Calculations on BaRuSi (space group Cmcm) with r2SCAN+rVV10 yield a layer exfoliation energy of 26.5 meV/Å^2, an E_exf per atom of 80 meV atom⁻¹, an interlayer binding energy for an energetically more favourable stacking of 29.0 meV/Å^2, a density of states D(EF) of the free-standing layer of 0.38 per eV per atom and a monolayer WF of 2.47 eV. With r2SCAN+U+rVV10, we obtain for iron platinum bromide (FePtBr6) (space group C2/c) a layer exfoliation energy of 14.7 meV/Å^2, an E_exf per atom of 66 meV atom⁻¹, an ionisation energy of the monolayer of 6.76 eV and a monolayer electron affinity of 5.18 eV. With r2SCAN+rVV10, we obtain for GeSi2H (space group P-3m1) a layer exfoliation energy of 11.9 meV/Å^2, an E_exf per atom of 19 meV atom⁻¹, an ionisation energy of the monolayer of 4.44 eV and a monolayer electron affinity of 3.53 eV. With r2SCAN+rVV10, we obtain for CuBr (space group P4/nmm) a layer exfoliation energy of 17.0 meV/Å^2, an E_exf per atom of 62 meV atom⁻¹, an ionisation energy of the monolayer of 5.43 eV, a monolayer electron affinity of 3.41 eV and a vertical distance between the top and bottom atoms of a layer of 3.25 Å. Calculations on SbSe2 (space group C2/m) with r2SCAN+rVV10 yield a layer exfoliation energy of 19.8 meV/Å^2, an E_exf per atom of 107 meV atom⁻¹ and an ionisation energy of the monolayer of 5.25 eV. Calculations on Sb4O5F2 (space group P21/c) with r2SCAN+rVV10 yield a layer exfoliation energy of 23.0 meV/Å^2, an E_exf per atom of 71 meV atom⁻¹ and an ionisation energy of the monolayer of 6.72 eV. With r2SCAN+rVV10, we obtain for nickel hexathiohypodiphosphate (space group C2/m) a layer exfoliation energy of 18.1 meV/Å^2, an E_exf per atom of 53 meV atom⁻¹, an ionisation energy of the monolayer of 6.28 eV and a monolayer electron affinity of 4.59 eV. Calculations on mercury bismuth antimonide (HgBiSb) (space group I4mm) with r2SCAN+rVV10 yield a layer exfoliation energy of 46.7 meV/Å^2, an E_exf per atom of 156 meV atom⁻¹, an interlayer binding energy for an energetically more favourable stacking of 50.8 meV/Å^2, a density of states D(EF) of the free-standing layer of 0.51 per eV per atom and a vacuum potential jump across the isolated layer of 0.24 eV. Calculations on C3H5CuN4S (space group P21/c) with r2SCAN+rVV10 yield a layer exfoliation energy of 16.6 meV/Å^2, an E_exf per atom of 20 meV atom⁻¹, an ionisation energy of the monolayer of 4.04 eV, a monolayer electron affinity of 1.41 eV and a vertical distance between the top and bottom atoms of a layer of 9.77 Å. Calculations on hafnium tungstate (space group P-3m1) with r2SCAN+rVV10 yield a layer exfoliation energy of 34.9 meV/Å^2, an E_exf per atom of 96 meV atom⁻¹ and an ionisation energy of the monolayer of 9.32 eV. Calculations on mercury diiodide (space group P42/nmc) with r2SCAN+rVV10 yield a layer exfoliation energy of 13.5 meV/Å^2, an E_exf per atom of 87 meV atom⁻¹, an ionisation energy of the monolayer of 6.40 eV and a monolayer electron affinity of 4.14 eV. Calculations on HgPF6I (space group P1) with r2SCAN+rVV10 yield a layer exfoliation energy of 24.4 meV/Å^2, an E_exf per atom of 66 meV atom⁻¹, an exfoliation energy E_exf with the layer frozen at its bulk geometry of 38.3 meV/Å^2 and a vacuum potential jump across the isolated layer of 2.76 eV.